r²SCAN + T-matrix and Boltzmann transport predicts that Ag on In's site in ZnInGaO4 (R3m) (ordered model, neutral, 2 unpaired electrons, 1e20 defects/cm³) (remark: this method missed its lab check; leaves out scattering by the defect's spin or reorientation; the change in the bonds probably reaches beyond the atoms calculated; the real, disordered material conducts heat much less well) has a mode-averaged phonon-defect scattering rate at ν = 0.5 THz of 0.0093 ns⁻¹, a mode-averaged phonon-defect scattering rate at ν = 1 THz of 0.15 ns⁻¹, a mode-averaged phonon-defect scattering rate at ν = 1.5 THz of 0.88 ns⁻¹, a mode-averaged phonon-defect scattering rate at ν = 2 THz of 2.3 ns⁻¹, a mode-averaged phonon-defect scattering rate at ν = 3 THz of 51 ns⁻¹ and a mode-averaged phonon-defect scattering rate at ν = 4 THz of 14 ns⁻¹. rev-vdW-DF2 gives the surface reaction Al(C₂H₅)₃Cl_ads → Al(C₂H₅)₂Cl_ads + C₂H₅_ads on NiAl(100), Al termination a dTS(Al-C), breaking bond of 2.78 Å, a magnitude of the TS imaginary frequency with the slab atoms held fixed of 68 cm^-1, a Bader charge on the adsorbate in the transition state (net) of -1.03 e and a ZPE difference between transition state and initial state of -0.02 eV. HSE06 ΔSCF on r²SCAN+rVV10 geometries gives an N atom (bonded to 2 C and Zr; one of 2 alike) of intact adsorbed Zr(NMe2)4 on clean GaAs(110) (areal coverage of 0.74 per square nanometer) (remark: its lab check passed, but had no case like this) an EB(N 1s) (adsorbate-free surface E_vac = 0, calibrated to one experimental line) of 403.20 eV. rev-vdW-DF2 predicts that *SiH₃CH₃ decomposition to *CH₃ + *SiH₃ over the Si-terminated (10-12) facet of TaSi₂ already covered by 6.5 I adatoms per nm² (surface cell area 1.53 nm²) (remark: this method missed its lab check on clean surfaces' barriers; the surface itself rearranges; an adsorbed state may be short-lived; the barrier may be far too high, as the path may not begin at the reactant's lowest pose; the search may have missed a lower arrangement of the layer; only an estimate, as no saddle converged) has an ETS − EIS, with the adsorbed reactant as initial state of 1.90 eV. DFT-HSE06 gives the (Ca_Y + N_O) complex in cubic yttrium(III) oxide (charge +2, spin 1, on the Y site with 6 O at a mean 2.28 Å, about C1 symmetry, nucleus: Y with 5 O at 2.13 to 2.28 Å and 1 N at 2.67 Å, 2.67 Å from the atom with the most spin) an integrated spin magnetization in the atom's Voronoi volume of 0.013 electrons, a spin-up minus spin-down s occupation in the atom's PAW sphere of 0.001 electrons, a p contribution to the site's PAW-sphere spin magnetisation of 0.009 electrons, an atomic d spin population ρd (PAW sphere) of 0.005 electrons and a f-orbital spin population in the atom's PAW sphere of 0.003 electrons. DFT-HSE06 predicts that Ga on Hf's site next to a vacancy of O in HfZrO4 (Pc) (polar orthorhombic phase, Hf and Zr in alternate (001) planes, charge 0, spin 1/2, on the O site with 2 Hf and 1 Zr at a mean 2.11 Å, about C1 symmetry, nucleus: O with 1 Hf at 2.03 Å and 2 Zr at 2.04 to 2.13 Å, 2.75 Å from the atom with the most spin) (remark: this charge is never the stable one) has a p contribution to the site's PAW-sphere spin magnetisation of 0.015 electrons. optB86b-vdW on r²SCAN geometries predicts that the Fe_Pt defect in cubic platinum dialuminide (No. 225) (chemical potentials bounded by the elemental phases or spontaneous vacancy formation, competing compounds not considered) (remark: not checked against measurements) has a Fe impurity formation energy in the Pt-rich limit, referenced to bulk Fe of 2.54 eV and a Fe impurity formation energy in the Al-rich limit, referenced to bulk Fe of -0.11 eV. rev-vdW-DF2 predicts that the band of the symmetric Mo-O stretch of O bonded to Ir and Mo (one mode per cell) at the reacting site after the step MoO2Cl2 → MoO2Cl* + Cl* on clean Ir(111) (cell area 1.0 nm²) (remark: the product may have lower forms) has a mean bond distance of the stretching bonds of 1.779 Å. HSE06-D3(BJ)//r²SCAN+rVV10 with a ωB97M-V cluster correction predicts that the etch step (*NH)Si(CH3)3 + HCl(g) → *NH2 + SiCl(CH3)3(g) (HCl breaking the last Si-N back bond) on α-cristobalite SiO₂(101) surface with 4.9 single silanols/nm² (1.63 nm² surface cell) (remark: not checked against measurements) has a reaction energy from separated reactants to separated products of -0.22 eV, a ΔE_rxn from isolated reactants to adsorbed products (before desorption) of -0.71 eV and a desorption energy of the gas-phase product of 0.49 eV. HSE06 on r²SCAN geometries gives Ta on Si's site at the C core of the 30° Shockley partial in cubic carborundum (No. 216) (Burgers vector 1/6⟨112⟩, line along ⟨110⟩, glide plane (111), core structure: glide set, with its core atoms paired along the line, one defect per 12.3 Å of line) (remark: the same calculation in r2SCAN missed its lab check in Si) a segregation energy to the dislocation for charge state +1, sign chosen so that positive means attraction of 0.95 eV. HISS gives a Si dangling bond (backed by two Si and one Ge, a centre of the Pb family) near the interface of SiO₂/Si₀.₇₅Ge₀.₂₅(001) strained to Si (0.9 Å into the Si0.75Ge0.25 from interface 1, total charge 0, reaction: Si-H + H2S → Si-SH + H2) (remark: one path at one site in one model; the products have a lower arrangement; not checked against measurements) a back-reaction barrier, Eb,rev of 1.32 eV. r²SCAN+rVV10 predicts that tetragonal SrTiO₃(001) with a TiO₂ top layer, originally bare, after O-to-Br substitution of 5.0 O per nm² at 2 Br per replaced O (1.21 nm² surface cell) (remark: a rebuilt layer, which a real surface needn't reach; from a provisional projection) has a mean Br–Ti bond ICOHP for added Br coordinated by 2 Sr and 1 Ti atoms of -2.45 eV, a mean Br-Ti bond order ICOBI for added Br bonded to 2 Sr and 1 Ti of 0.48, a mean Br-Sr ICOHP for added Br bonded to 2 Sr and 1 Ti of -0.92 eV and an ICOBI Br–Sr bond order averaged over added Br with 2 Sr and 1 Ti neighbors of 0.12. PBE0-D3(BJ)//ωB97X-D3(BJ) gives the pre-reaction complex of the gas-phase ligand exchange NbH₂F₃ + BH₃ → NbH₃F₂ + BH₂F (in the singlet electronic state) (remark: not checked against measurements) a ΔH_298 with respect to the isolated reactants of -195.3 kJ mol⁻¹. optB88-vdW//rev-vdW-DF2 predicts that the reaction Ru(hfac)2(CO)2(g) + Al(CH3)3(g) → Ru(s) + Al(hfac)(CH3)2(g) + Hhfac(g) + 1/2 C2H4(g) + 2 CO(g) (Hhfac: hexafluoroacetylacetone (enol), hfac: hexafluoroacetylacetonate) (remark: this method missed its lab check, putting depositions too far uphill) has a ΔE_elec of reaction of 0.62 eV, a reaction free energy ΔG(T = 200 °C, pi = 1 bar for each gas) of -1.41 eV, a reaction free energy ΔG(T = 300 °C, pi = 1 bar for each gas) of -1.80 eV and a reaction free energy ΔG(T = 400 °C, pi = 1 bar for each gas) of -2.19 eV. PBEsol ΔSCF on r²SCAN+rVV10 geometries predicts that a surface Hf atom (bonded to 5 O, and to O of the adsorbate; 0.8 Å below the adsorbate-free surface's top heavy atom) beside adsorbed atomic O on clean (001) face of HfO₂ in the monoclinic phase (areal coverage of 0.95 per square nanometer) (remark: its lab check passed, but had no case like this; the surface is metastable, as it has a lower form; less sure for a transition metal in a compound) has a ΔEB(Hf 4f7/2) relative to the substrate line of 0.13 eV. DFT-r2SCAN predicts that an O vacancy with extra NH, near the a-HfO₂/a-In₂O₃ interface (5.4 Å deep in a-HfO₂, measured from interface 1) (remark: one site in one model; a nearby site is lower; a lower state of another sort isn't counted; a lower structure may be missing; the passivant doesn't stay bonded at the defect; includes a wider rearrangement of the stack; an unsure charge correction; its depth differs with its charge; not checked against measurements) has a binding energy relative to an isolated NH radical (positive if bound) with the Fermi level at the valence band maximum of amorphous In₂O₃ of 5.25 eV and an energy released on attaching a gas-phase NH radical with EF midway between the VBM and CBM of amorphous In₂O₃ of 3.05 eV. PBEsol on HSE06 geometries gives an O vacancy (charge +1; spin moment 1 μB; 0.6 Å into the amorphous SiO2 from the interface; nearest its centre are Si at 1.5 Å, Si at 1.6 Å and O at 2.2 Å) in a stack of SiO₂ on (11-20)-oriented SiC (4H polytype) (remark: atoms' shifts narrowly missed their lab check; one small model of the interface) an initial-state shift in the 2p binding energy of one silicon atom caused by the defect centered 2.8 Å away of 0.51 eV, a defect-induced C 1s BE shift without final-state effects (mean of 2 atoms 2.9 Å from the defect center) of 0.74 eV, an initial-state shift in the 1s binding energy of one oxygen atom caused by the defect centered 3.0 Å away of 0.51 eV, an initial-state shift in the 1s binding energy of one carbon atom caused by the defect centered 3.1 Å away of 0.68 eV, an initial-state shift in the 1s binding energy of one carbon atom caused by the defect centered 3.4 Å away of 0.80 eV and an initial-state shift in the 1s binding energy of one oxygen atom caused by the defect centered 3.4 Å away of 0.38 eV. DFT-r2SCAN predicts that the NbOI₂-type NbOFCl monolayer with Cl-bridged metal dimers (Cl and F alternating on the bridges) (row-alternating antipolar phase, in-plane cell taken from the polar form) (remark: not checked against measurements) has an energy relative to the polar phase of -11.90 meV per 8-atom cell. ωB97M-V//ωB97X-D3(BJ) gives the gas-phase protolysis Si(CH3)2(NH2)2 + NH3 → Si(CH3)(NH2)3 + CH4 (remark: this method missed its lab check on activation energies) an activation enthalpy at 298 K relative to the separated reactants on the singlet surface of 172.6 kJ mol⁻¹. HSE06 on r²SCAN geometries gives an O atom (bonded to 1 In and 2 Ga; 3.42 Å from the defect) at interstitial H (charge +1; as a hydroxyl; nearest metals Ga at 2.3 Å, Ga at 2.4 Å, Ga at 2.7 Å, Ga at 2.8 Å and In at 2.9 Å) in amorphous ternary oxide containing indium and gallium in a mole ratio of 1 to 1 (remark: such values missed their lab check; a learned potential made the glass) a C_Q(¹⁷O) of 4.87 MHz. r²SCAN+rVV10//rev-vdW-DF2 predicts that Al(CH₃)₂_ad on the CoAl(110) facet terminated by both Al and Co and already bearing CH₂CHCH₂ at a surface density of 3.3 nm⁻² (surface cell area 0.91 nm²) (remark: the same calculation in rev-vdW-DF2 missed its lab check on clean surfaces; an adsorbed state may be short-lived; the slab's lower magnetic state isn't used) has a shift in adsorption energy vs. the clean surface (positive if weaker) of -0.05 eV. LDA on r²SCAN+rVV10 geometries predicts that a shorted capacitor of tetragonal (P4mm) PbZr0.5Ti0.5O3 (001) between Ag(001) electrodes (16 cation planes thick, ending in (Zr,Ti)O2 below and PbO above, ordered alloy, fcc Ag strained to fit the film, single domain, polarized away from the top interface) (remark: the same calculation in HSE06 missed its lab check; an interface reacted; a band edge may be pinned at the Fermi level) has an n-type Schottky barrier with polarisation pointing away from the interface of 1.34 eV, an electron barrier Φe at the interface with positive bound polarization charge of 0.13 eV, a hole injection barrier at the electrode from which the polarization points away of 1.01 eV and a hole injection barrier at the electrode to which the polarization points of 2.22 eV. LAK on r²SCAN geometries predicts that an O atom (bonded to 1 In, 1 Ga and 1 Zn at 1.79 to 2.09 Å) in amorphous In-Ga-Zn-O (In:Ga:Zn = 1:4:1) (quenched, defect-free, sample ID 7) (remark: such values missed their lab check; a learned potential made the glass) has a C_Q(¹⁷O) of -4.64 MHz. PBEsol on r²SCAN geometries gives Hf on Ta's site in amorphous Ta75Si25 (mean over sites) (remark: not checked against measurements; a learned potential made the glass; only 2 sites gave a value; sites were chosen for an easy hop of the host's atom) a binding energy to a neighboring Ta vacancy (positive = attractive) of 0.24 eV, an activation barrier for a jump into an adjacent vacant Ta site of 0.36 eV and a vacancy-hop activation energy relative to Ta self-diffusion (migration barrier difference minus binding energy) of -0.51 eV. ωB97M-V//ωB97X-D3(BJ) predicts that the gas-phase dissociation CrO2(OEt)2⁻ → CrO(OEt)2⁻ + O (remark: not checked against measurements; the double hybrid and the other functionals disagree) has a dissociation energy at 0 K of 5.10 eV. r²SCAN + Kubo-Greenwood on PBEsol geometries gives randomly placed Nb atoms on Cu sites in cubic copper (No. 225) (concentration of 5.8 per 100 host sites, no thermal vibrations, isotropic average) a ρ_res of 89.1 μΩ cm and a ratio of residual resistivity ρ0 to defect content of 15 μΩ cm per % of sites. PBEsol ΔSCF on r²SCAN+rVV10 geometries predicts that a surface Mo atom (bonded to O and 10 Mo, and to C of the adsorbate; 1.1 Å below the adsorbate-free surface's top heavy atom; one of 2 alike) beside the adsorbed product of the step InMe3 → InMe2* + Me* on Mo(110)-(2×1) with 0.5 ML of O in threefold hollow sites (areal coverage of 0.89 per square nanometer) (remark: its lab check passed, but had no case like this; the product may have lower forms) has a Mo 3d5/2 core-level binding energy (CLBE, Fermi-level reference, aligned to one measured peak) of 228.06 eV and a ΔEB(Mo 3d5/2) relative to the substrate line of 0.17 eV. r²SCAN+rVV10 gives a surface Al atom (bonded to 3 N, and to Cl of the adsorbate; 1.7 Å below the adsorbate-free surface's top heavy atom; one of 2 alike) beside intact adsorbed ZrCl4 on AlN(0001), with three F for every four top Al atoms (coverage 1.00 per nm²) (remark: the slab has an unscreened polarization field; a bond of the surface opens) a smallest bonded Al–N distance of 1.87 Å, a d_max(Al–N) of 1.90 Å and an Al–Cl bond length to the adsorbate of 2.29 Å. LAK on r²SCAN geometries predicts that a hydroxyl's O at interstitial H (charge -1; with two electrons trapped on metals) in amorphous ternary oxide containing indium and zinc in a mole ratio of 1 to 2 (remark: such values missed their lab check; a learned potential made the glass; most sites may ionize in a larger cell; most sites include a lasting rearrangement of the glass; most sites are probably less stable than at charge +1) has a mean abs(C_Q) of ¹⁷O bonded to 1 In and 2 Zn (8 sites) of 5.80 MHz, a ¹⁷O quadrupole coupling constant magnitude C_Q averaged over the 3 sites where the ¹⁷O bonds to 2 Zn of 5.78 MHz and a ¹⁷O quadrupole coupling constant magnitude C_Q averaged over the 7 sites where the ¹⁷O bonds to 3 Zn of 6.13 MHz. HSE06 at r²SCAN's lattice predicts that P on N's site next to interstitial N in wurtzite GaN (P63mc) (charge 0, Cs symmetry) has a length of the defect's N-P bond of 1.615 Å. HSE06-D3(BJ)//r²SCAN+rVV10 predicts that the etch step (*O)(*Si)(*SiCl)SiCl + Cl(g) → (*Si)(*SiCl)SiCl2 + *O• (Cl• breaking the Si-O back bond, from the Si side; O inserted in one of its back bonds) on (100) silicon with a 2×1 dimer reconstruction and every dimer atom singly Cl-terminated (1.18 nm² surface cell) (remark: its k-points omit Γ, so the gap may be too wide) has a computed electronic gap of the starting thin slab model, counting surface states of 2.16 eV, an E_HOMO − E_vac of the slab before reaction of -6.61 eV and an E_LUMO − E_vac of the slab before reaction of -4.45 eV. DFT-r2SCAN gives Al substituting for Ga, with F added, near the a-Al₂O₃/a-InGaZnO₄ interface (0.4 Å deep in a-InGaZnO₄, measured from interface 1) (remark: one site in one model; includes a wider rearrangement of the stack; not checked against measurements) an Eb (positive if bound) vs. interstitial F 6.3 Å into amorphous InGaZnO₄, EF at the valence band maximum of amorphous InGaZnO₄ of 1.08 eV.